At the hybrid DFT (HSE06) level, substitutional N at the O site in a-InGaZnO with In:Ga:Zn = 3:2:1 (at an O site originally bonded to Ga at 1.98 Å, Ga at 2.11 Å, In at 2.12 Å, In at 2.19 Å) (remark: a learned potential made the glass; not checked against measurements, and a related check on crystals missed; one site in one model) shows an O-vacancy filling reaction energy vs. ½N2 (q_empty = 0, q_filled = -1, EF at CBM, favorable below zero) of 0.42 eV and an O-vacancy filling reaction energy vs. ½N2 (q_empty = +2, q_filled = -1, EF at CBM, favorable below zero) of 0.30 eV.